The reaction In-O-H* + Ti(OMe)4 → In-O-Ti(OMe)3* + MeOH (next cycle's ligand exchange; following O-H* + InMe3 → O-InMe2* + CH4 and then O-InMe2* + H2O → O-InMe(OH)* + CH4 and then O-InMe(OH)* + H2O → O-In(OH)2* + CH4; the grafted In is bonded to one O and one OH of the surface) on α-cristobalite SiO₂(101) at a hydroxyl coverage of 4.9 nm⁻² (one OH per silanol Si) (cell area 1.63 nm²) was studied in HSE06-D3(BJ)//r2SCAN+rVV10 (remark: the starting surface has a lower form), where its calculated energy gap of the unreacted thin slab including surface states equals 6.17 eV, its pre-reaction HOMO level of the slab relative to E_vac equals -8.52 eV, its energy of the slab's lowest unoccupied state relative to the vacuum level before reaction equals -2.35 eV, its calculated HOMO–LUMO gap of the thin slab at the TS (including surface states) equals 5.67 eV, its calculated thin-slab Eg including surface states after reaction and desorption of any gaseous byproduct equals 5.50 eV and its position of the slab's highest filled level on the vacuum scale following the reaction and release of any volatile product equals -7.58 eV.